* monoclinic CsVCl6 (C2/m, no. 12), (010) facet, 6.9 Å thick film: HSE06 mean distance to the nearest neighbour 2.399 Å, distance between the film's outermost nuclei 6.880 Å, shortest distance between two atoms 2.202 Å
* orthorhombic ScNbP (Pnma, no. 62), (010) facet, 3.5 Å thick film: r2SCAN mean distance to the nearest neighbour 2.527 Å, distance between the film's outermost nuclei 1.788 Å, shortest distance between two atoms 2.491 Å
* orthorhombic Y3Ir (Pnma, no. 62), (100) facet, 7.2 Å thick film: r2SCAN mean distance to the nearest neighbour 2.731 Å, distance between the film's outermost nuclei 6.400 Å, shortest distance between two atoms 2.602 Å
* tetragonal AuAg2Sn (I-4m2, no. 119), (100) facet, 8.6 Å thick film: r2SCAN mean distance to the nearest neighbour 2.841 Å, distance between the film's outermost nuclei 7.143 Å, shortest distance between two atoms 2.804 Å
* hexagonal CaMgAl (P-62m, no. 189), (10-10) facet, 20.3 Å thick film: r2SCAN mean distance to the nearest neighbour 3.008 Å, distance between the film's outermost nuclei 19.09 Å, shortest distance between two atoms 2.867 Å
* tetragonal Na3BrI2 (I4/mmm, no. 139), (110) facet, 9.4 Å thick film: HSE06 mean distance to the nearest neighbour 3.035 Å, distance between the film's outermost nuclei 6.665 Å, shortest distance between two atoms 2.919 Å
* perite PbBiO2Cl, (110) facet, 20.4 Å thick film: HSE06 mean distance to the nearest neighbour 2.419 Å, distance between the film's outermost nuclei 18.90 Å, shortest distance between two atoms 2.156 Å
* Cd3S2Te (P3m1), (11-20) surface, 4.3 Å film: HSE06 mean distance to the nearest neighbour 2.514 Å, distance between the film's outermost nuclei 3.162 Å, shortest distance between two atoms 2.459 Å
* Zr4MnRh3 (P4/mmm), (110) surface, 11.4 Å film: r2SCAN mean distance to the nearest neighbour 2.725 Å, distance between the film's outermost nuclei 9.586 Å, shortest distance between two atoms 2.621 Å
* orthorhombic Si4C3Ge (Pmn2_1, no. 31), (100) facet, 8.0 Å thick film: r2SCAN mean distance to the nearest neighbour 1.912 Å, distance between the film's outermost nuclei 7.944 Å, shortest distance between two atoms 1.788 Å
* rhombohedral Zr3VSe8 (R-3m, no. 166), two-dimensional (2D) nanosheet, 1-layer: rVV10 mean distance to the nearest neighbour 2.642 Å, height between the outermost atoms 3.289 Å, lattice constant a 7.460 Å
* tetragonal HfTiMoNi (P4mm, no. 99), (110) facet, 6.7 Å thick film: r2SCAN mean distance to the nearest neighbour 2.606 Å, distance between the film's outermost nuclei 4.660 Å, shortest distance between two atoms 2.545 Å
* tetragonal K2NaScF6 (I4/m, no. 87), (100) facet, 8.9 Å thick film: HSE06 mean distance to the nearest neighbour 2.117 Å, distance between the film's outermost nuclei 8.321 Å, shortest distance between two atoms 1.927 Å
* tetragonal Mn2NiAl3 (P4/mmm, no. 123), (101) facet, 8.0 Å thick film: r2SCAN mean distance to the nearest neighbour 2.538 Å, distance between the film's outermost nuclei 7.158 Å, shortest distance between two atoms 2.425 Å
* Y3ScAl4 (P4/mmm), (110) surface, 7.4 Å film: r2SCAN mean distance to the nearest neighbour 3.023 Å, distance between the film's outermost nuclei 5.407 Å, shortest distance between two atoms 2.863 Å
* monoclinic Rb2CaSn2Se4 (C2/m, no. 12), (010) facet, 6.2 Å thick film: r2SCAN (remark: doubtful: the cell's symmetry or starting geometry may have kept it from a lower structure) mean distance to the nearest neighbour 2.776 Å, distance between the film's outermost nuclei 4.264 Å, shortest distance between two atoms 2.459 Å
* trigonal Co3Pt2NiSi3 (P3m1, no. 156), (11-20) facet, 5.7 Å thick film: PBEsol mean distance to the nearest neighbour 2.278 Å, distance between the film's outermost nuclei 3.956 Å, shortest distance between two atoms 2.209 Å
* monoclinic ordered Hf0.5Zr0.25Ti0.25Se2 (P2/m, no. 10), two-dimensional (2D) nanosheet, 1-layer: HSE06+D3 mean distance to the nearest neighbour 2.619 Å, height between the outermost atoms 3.182 Å, lattice constant a 3.707 Å, lattice constant b 12.82 Å
* hexagonal MgCuSb (P6_3mc, no. 186), (10-10) facet, 11.2 Å thick film: r2SCAN mean distance to the nearest neighbour 2.613 Å, distance between the film's outermost nuclei 10.30 Å, shortest distance between two atoms 2.494 Å
* rhombohedral VTa2NbC4 (R3m, no. 160), (11-20) facet, 6.2 Å thick film: r2SCAN mean distance to the nearest neighbour 2.057 Å, distance between the film's outermost nuclei 4.736 Å, shortest distance between two atoms 1.915 Å
* monoclinic Cs2BaCd2Se4 (C2/m, no. 12), (010) facet, 6.7 Å thick film: HSE06 mean distance to the nearest neighbour 2.834 Å, distance between the film's outermost nuclei 4.664 Å, shortest distance between two atoms 2.432 Å
* VIr3In2 (P4/mmm), (110) surface, 8.2 Å film: r2SCAN mean distance to the nearest neighbour 2.620 Å, distance between the film's outermost nuclei 7.032 Å, shortest distance between two atoms 2.431 Å
* hexagonal NbAuSe2 (P6_3/mmc, no. 194), (11-20) facet, 8.5 Å thick film: r2SCAN mean distance to the nearest neighbour 2.476 Å, distance between the film's outermost nuclei 7.266 Å, shortest distance between two atoms 2.432 Å
* tetragonal CaHf4Zn5 (P4/mmm, no. 123), (110) facet, 9.4 Å thick film: r2SCAN mean distance to the nearest neighbour 2.814 Å, distance between the film's outermost nuclei 8.171 Å, shortest distance between two atoms 2.724 Å
* Ag2Cu3 (P4/mmm), (110) surface, 7.9 Å film: r2SCAN mean distance to the nearest neighbour 2.529 Å, distance between the film's outermost nuclei 6.211 Å, shortest distance between two atoms 2.396 Å
* tetragonal Rh3PtAl4 (P4/mmm, no. 123), (110) facet, 4.1 Å thick film: r2SCAN mean distance to the nearest neighbour 2.556 Å, distance between the film's outermost nuclei 2.122 Å, shortest distance between two atoms 2.545 Å
* orthorhombic YAuSi (Pnma, no. 62), (001) facet, 15.4 Å thick film: PBEsol mean distance to the nearest neighbour 2.690 Å, distance between the film's outermost nuclei 14.30 Å, shortest distance between two atoms 2.538 Å
* tetragonal CaCo2As2 (I4/mmm, no. 139), (101) facet, 11.0 Å thick film: PBEsol mean distance to the nearest neighbour 2.387 Å, distance between the film's outermost nuclei 10.21 Å, shortest distance between two atoms 2.197 Å
* tetragonal SrMg2InGe (I4mm, no. 107), (100) facet, 4.5 Å thick film: r2SCAN mean distance to the nearest neighbour 2.772 Å, distance between the film's outermost nuclei 2.889 Å, shortest distance between two atoms 2.638 Å
* rhombohedral Fe3Co3Ni (R3m, no. 160), (11-20) facet, 4.9 Å thick film: PBEsol mean distance to the nearest neighbour 2.353 Å, distance between the film's outermost nuclei 3.821 Å, shortest distance between two atoms 2.327 Å
* tetragonal Ag4Si (P-42_1c, no. 114), (001) facet, 8.6 Å thick film: PBEsol mean distance to the nearest neighbour 2.521 Å, distance between the film's outermost nuclei 7.026 Å, shortest distance between two atoms 2.488 Å
* monoclinic NiAu5 (C2/m, no. 12), (100) facet, 8.7 Å thick film: r2SCAN mean distance to the nearest neighbour 2.675 Å, distance between the film's outermost nuclei 7.176 Å, shortest distance between two atoms 2.625 Å